| compound | space group | case | functional | remark | result |
|---|---|---|---|---|---|
| Ga5 Ni2 Ru1 Ti2 | P4/mmm | - | GGA-PBEsol | - | density of electronic states g(E) within roughly 0.2 eV on either side of the Fermi level 0.543 states/eV per atom; Hill shear modulus 69.34 GPa; polycrystalline Young's modulus (Hill) 180.7 GPa; c11 216.2 GPa; c12 112.2 GPa; c13 128.6 GPa |
| S5 Te1 V1 W2 | P3m1 | - | rVV10 | - | volume per atom 19.5 Å³/atom |
| Co1 Mg1 Sn2 | Cmcm | - | PET-OMat-S (machine-learned potential) | - | lowest optical-branch frequency at the BZ center (negative for an imaginary mode) 62.04 cm^-1 |
| Gd1 Sc1 Si1 | I4/mmm | +4.5% isotropic strain within the (001) plane | MACE-MPA-0 (machine-learned potential) | - | energy relative to the unstrained structure 38.51 meV atom⁻¹; average in-plane stress (σ_xx + σ_yy)/2 (tensile > 0) 5.494 GPa |
| RbAlS2 | Ama2 | - | r²SCAN | - | electron effective mass m* 0.39 m₀ |
| Co7 Pd1 | P-6m2 | -0.5% isotropic strain within the (10-10) plane | GGA-PBEsol | - | density of electronic states g(E) within roughly 0.2 eV on either side of the Fermi level 0.823 states/eV per atom; spin polarization P close to the Fermi level -61.36 %; largest single-site spin moment (m_max) 1.705 μ_B; energy relative to the unstrained structure 0.820 meV atom⁻¹; average in-plane stress (σ_xx + σ_yy)/2 (tensile > 0) -2.200 GPa |
| C8H12P4 | P-1 | - | r2SCAN+rVV10 | doubtful | electron effective mass m* 1.92 m₀ |
| Ge1 Li2 Se4 Sr1 | I-42m | pressure: 0.5 GPa | GAM | - | median photon energy hν for optical transitions 5.461 eV |
| Ni1 Ru4 Si5 | C2/m | - | r²SCAN | - | lowest optical-branch frequency at the BZ center (negative for an imaginary mode) 77.14 cm^-1 |
| Fe1 Ir1 La1 Si2 | F222 | ordered, space group F222 | PET-OMat-S (machine-learned potential) | - | formation energy -0.85 eV atom⁻¹ |
| Cr1 Ir1 O8 Sc2 | Cmmm | - | HSE | - | net magnetic moment μ 0.25 Bohr magnetons per atom |
| FeMn | Pmma | - | BEEF-vdW | doubtful | density of electronic states g(E) within roughly 0.2 eV on either side of the Fermi level 1.275 states/eV per atom; average v_F 2.908 10⁵ m/s |